We ran DD-PBE0 on an O vacancy holding one H in amorphous In-Ga-Zn oxide (In:Ga:Zn = 3:1:1) (mean over sites) (remark: a learned potential made the glass; not checked against measurements) and found that its ΔE per H for filling the vacancy from H2(g), q = 0 (empty) → +1 (filled), E_F = E_CBM (negative = favorable) is -0.36 eV and its ΔE per H for filling the vacancy from H2(g), q = +2 (empty) → +1 (filled), E_F = E_CBM (negative = favorable) is -0.47 eV.
When Rh5Si3 (Pbam) (r2SCAN structure, axes c < a < b) is calculated with r2SCAN, the ballistic-limit conductance per cross-sectional area, current crossing the (111) plane is 0.428 ×10¹⁵ S/m².
We ran HSE06 ΔSCF on r2SCAN+rVV10 geometries on an O atom (in C6H18HfN3O3; bonded to H and O; donating an H bond to O) of the adsorbed product of the step O-Hf(NMe2)3* + O3 → O-Hf(NMe2)2(NMeCH2-OOOH)* (earlier: Hf(NMe2)4 binds at O-H and loses NMe2 as HNMe2) on monoclinic HfO2(-111) hydroxylated to 2.3 bridged and 2.3 terminal OH groups/nm² (surface concentration Γ = 0.76 nm⁻²) (remark: not checked against measurements; the product may have lower forms; less sure, as electrons probably drifted into a level that the hole pulls down) and found that its O 1s binding energy shift relative to O bonded to O in gas-phase O3 is -2.95 eV.
We ran PBEsol on wurtzite Zn0.67Mg0.33O with Na on 4.17% of the cation sites and compensating vacancies on 2.08% of the O sites (stress-free, one quasi-random Zn30Mg16Na2O47 cell, uniform polarization reversal through the layered hexagonal structure) (remark: the same calculation in r2SCAN+rVV10 missed its lab check; real films switch at far lower fields) and found that its E_c,int from the path's maximum slope, forward direction is 11.0 MV/cm and its backward intrinsic coercive field (maximum-slope estimate from the switching path) is 11.0 MV/cm.
We ran ωB97M-V//r2SCAN+rVV10 on the etch step (*N)2(*NH)Si(NH2) + HCl(g) → (*N)(*NH)SiCl(NH2) + *NH (HCl breaking the Si-N back bond (to *N)) on β-Si3N4(0001) with 6.0 NH2 and 6.0 NH per nm² (1.50 nm² cell) (remark: not checked against measurements) and found that its energy of the product relative to the separated reactants is 0.57 eV.
We ran rev-vdW-DF2//r2SCAN+rVV10 on BH3 on an a-SiO2 surface with an OH density of 4.1 nm⁻² (undissociated, 0.69 molecules/nm²) (remark: the same calculation in r2SCAN+rVV10 missed its lab check; one small patch, and a learned potential made the glass; counts from the monomer, though the vapour can be largely dimers; the surface is metastable, as it has a lower form; at best metastable, as a reacted form is lower in r2SCAN+rVV10) and found that its adsorption energy, negative when adsorption is favourable is -0.94 eV.
When the conversion of IrCl(CO)3* + SiI3* into Ir(CO)3* + SiClI3* on the Si-terminated IrSi(011) slab (bulk cell with b < a < c) is calculated with harmonic transition-state theory on optB88-vdW//rev-vdW-DF2 (remark: the same calculation in rev-vdW-DF2 missed its lab check on barriers; further bonds break past the saddle), the log10 of the forward rate constant in s⁻¹ at 200 °C, per site at unit coverages is 1.3, the log10 of the forward rate constant in s⁻¹ at 300 °C, per site at unit coverages is 3.2, the log10 of the forward rate constant in s⁻¹ at 400 °C, per site at unit coverages is 4.5 and the base-10 logarithm of the per-site reverse rate constant in s⁻¹ at 300 °C and unit coverages is 13.1.
When the gas-phase reaction WCl5(OMe2) → WCl5 + Me2O is calculated with a collision-limit estimate on ωB97M(2)//PBE0-D3(BJ) (remark: not checked against measurements; spin-orbit coupling is treated only roughly), the log10 k_∞ (s⁻¹), upper bound, 200 °C is 8.9, the log10 k_∞ (s⁻¹), upper bound, 300 °C is 10.4 and the log10 k_∞ (s⁻¹), upper bound, 400 °C is 11.4.